Simulation summary

Task: estimate the HSE06 on r2SCAN geometries result for a Ga atom (bonded to 4 O at 1.83 to 1.87 Å) (the lower in coupling of 2 such) in amorphous indium gallium zinc oxide with an atomic ratio of In:Ga:Zn = 1:3:6 (quenched, defect-free, sample ID 7) (remark: such values missed their lab check; a learned potential made the glass).
Answer: ⁷¹Ga C_Q -7.5 MHz

Task: estimate the LAK on r2SCAN geometries result for a Ga atom (bonded to 4 O; 3.76 Å from the defect) at an O vacancy (charge 0; the missing O was bonded to 2 Ga and 1 Zn; nearest metals Ga at 1.2 Å, Ga at 1.5 Å, Zn at 2.7 Å, Ga at 3.5 Å and Zn at 3.6 Å) in amorphous Ga-Zn mixed oxide with a molar Ga-to-Zn ratio of 2:1 (remark: such values missed their lab check; a learned potential made the glass; includes a lasting rearrangement of the glass).
Answer: ⁷¹Ga C_Q 10.1 MHz